* dissociation of adsorbed CH$_{3}$CHCH$_{2}$ into adsorbed CH$_{2}$CHCH$_{2}$ and H on the Co/Si-terminated CoSi(100) surface: r2SCAN+rVV10//rev-vdW-DF2 (remark: the same calculation in rev-vdW-DF2 missed its lab check; the slab's lower magnetic state isn't used) E$_{a}$ from the adsorbed reactant 0.54 eV, transition-state energy referenced to the vapor-phase reactant -0.93 eV